compound; symmetry; case; experiment; functional; remark; magnetic moment per atom [μB/atom]
trigonal PbMnTeO₆; P312; -; -; DFT (PBEsol); not the ground state; 0.33
tetragonal intermetallic Mn₅FeCo₄; P4/mmm; -; -; DFT (PBEsol); -; 1.89
Sc2NiAs; -; (010) film, about 9 Å thick (on the ordered crystal's own axes), with Pt for the outermost Ni; -; DFT (r2SCAN); -; 0.06
orthorhombic RuCo₄Al₂Si₃ (ruthenium cobalt aluminum silicide); Amm2; -; -; DFT (r2SCAN); -; 0.26
double perovskite ReInSr₂O₆; -; (010) surface, thickness t = 11.5 Å; -; DFT (PBEsol); doubtful: two programs disagree under PBEsol; 0.20
rhombohedral intermetallic PtNi₃; R3̄m; -; Ni0.75Pt0.25 (alloy): saturation moment per atom 0.44 μB; r²SCAN+rVV10; -; 0.72
rhombohedral Mn₃Co₂Te₆ (manganese cobalt telluride); R3̄; -; -; PBEsol+SOC; -; 0.81
tetragonal intermetallic TiAg₂Al; P4/mmm; -; -; DFT (LDA); -; 0.17